DFT results

Calculations on the (114) surface of ScPd2Al [I4/mmm] (slab: large) with BEEF-vdW, on RPBE's structures yield a BEEF-vdW hydrogen adsorption energy E_ads of -0.24 eV, an adsorption energy ΔE_ads of CO calculated with the BEEF-vdW functional of -1.18 eV and a ΔE_H* − ΔE_CO* (BEEF-vdW) of 0.94 eV.
With BEEF-vdW, on RPBE's structures, we obtain for the tetragonal As₄Mn₇Mo (001) surface [P4mm] (slab: large) a BEEF-vdW hydrogen adsorption energy E_ads of -0.14 eV, a BEEF-vdW nitrogen adsorption energy E_ads of 1.49 eV and a difference in adsorption energies ΔE_ads(H) − ΔE_ads(N) at the BEEF-vdW level of -1.62 eV.
With BEEF-vdW, on RPBE's structures, we obtain for the tetragonal Ni₉SiTe₂ (001) surface [P4mm] (slab: large) a BEEF-vdW hydrogen adsorption energy E_ads of 0.09 eV, an adsorption energy ΔE_ads of CO calculated with the BEEF-vdW functional of -0.06 eV and a ΔE_H* − ΔE_CO* (BEEF-vdW) of 0.15 eV.
Calculations on the monoclinic Hf₅S₈Y (11-1) surface [Cm] (slab: large) with BEEF-vdW, on RPBE's structures yield a BEEF-vdW hydrogen adsorption energy E_ads of -0.14 eV.
With BEEF-vdW, on RPBE's structures, we obtain for the tetragonal CoGa₂ (100) surface [P4/mmm] (slab: large) a BEEF-vdW hydrogen adsorption energy E_ads of 0.01 eV, a BEEF-vdW sulfur adsorption energy E_ads of -1.31 eV and a difference in adsorption energies ΔE_ads(H) − ΔE_ads(S) at the BEEF-vdW level of 1.32 eV.
With BEEF-vdW, on RPBE's structures, we obtain for the (111) surface of Pd6In2B [Fm-3m] (slab: large) a BEEF-vdW hydrogen adsorption energy E_ads of -0.38 eV, a BEEF-vdW sulfur adsorption energy E_ads of -0.98 eV and a difference in adsorption energies ΔE_ads(H) − ΔE_ads(S) at the BEEF-vdW level of 0.60 eV.
Calculations on the orthorhombic Nb₁₄O₁₇ (010) surface [Cmmm] (slab: large) with BEEF-vdW, on RPBE's structures yield a BEEF-vdW hydrogen adsorption energy E_ads of 0.21 eV.
With BEEF-vdW, on RPBE's structures, we obtain for the trigonal CHfN₂Ti₂ (01-12) surface [P3m1] a BEEF-vdW hydrogen adsorption energy E_ads of 0.08 eV.